Computed values

crystal & functional & remark & work of separation [J/m²] \\
\hline
Sigma-3 (112)[1$\bar{1}$0] symmetric tilt grain boundary in face-centred cubic Rh & RPBE & not checked against measurements & 3.35 \\